Q: What does r2SCAN+rVV10 give for trigonal Cs1 Pt3 Sc1 (space group P$\bar{3}$m1, #164)?
A: The net moment is 0.00 μB per atom.

Q: What does HSE06 give for rhombohedral Ba2 S1 Se1 (space group R$\bar{3}$m, #166)?
A: The net moment is 0.00 μB per atom.

Task: estimate the r2SCANh result for triclinic K12 Pd1 S30 Ti11 (space group P1, #1).
Answer: net moment 0.00 μB per atom

Task: estimate the r2SCAN result for BeGe20Si10N40 (space group Pm).
Answer: net moment 0.00 μB per atom

Task: estimate the r2SCAN result for rhombohedral B3 Ir2 Mo2 Re1 (space group R3m, #160).
Answer: net moment 0.00 μB per atom

Task: estimate the r2SCAN+U+rVV10 result for monoclinic O13 Sr2 Ti6 (space group C2/m, #12).
Answer: net moment 0.00 μB per atom

Task: estimate the HSE06 result for tetragonal N2 Te1 Zr2 (space group I4/mmm, #139).
Answer: net moment 0.00 μB per atom

Q: What does r2SCAN give for orthorhombic Bi1 C1 Hf3 (space group Cmcm, #63)?
A: The net moment is 0.00 μB per atom.

Task: estimate the r2SCANh result for Li4Mg2GeSe2 (space group I-4m2).
Answer: net moment 0.00 μB per atom

Q: What does r2SCAN give for orthorhombic Cu1 S2 Se1 Th1 Tl1 (space group Cmcm, #63)?
A: The net moment is 0.00 μB per atom.

Task: estimate the r2SCAN result for tetragonal Al1 Cu1 P4 Si2 (space group I$\bar{4}$2m, #121).
Answer: net moment 0.00 μB per atom

Q: What does r2SCAN+U+rVV10 give for Li4Cr5F30 (space group P-1) (remark: the magnetic order is undecided)?
A: The net moment is 0.10 μB per atom.

Q: What does r2SCAN give for trigonal As2 Au2 Ca1 Rb1 (space group P$\bar{3}$m1, #164)?
A: The net moment is 0.00 μB per atom.

Task: estimate the r2SCAN result for rhombohedral Hf1 O3 V1 (space group R$\bar{3}$, #148).
Answer: net moment 0.00 μB per atom

Task: estimate the HSE06 result for monoclinic F2 Pd1 (space group P2$_1$/c, #14).
Answer: net moment 0.00 μB per atom

Task: estimate the r2SCAN+rVV10 result for cubic In4 Pd1 Rh3 (space group Im$\bar{3}$m, #229) (remark: the magnetic order is undecided).
Answer: net moment 0.00 μB per atom